Q: What does DFT-PBEsol give for IrPtBaSi<sub>2</sub> (I-4m2)?
A: The K<sub>0</sub> is 78 GPa.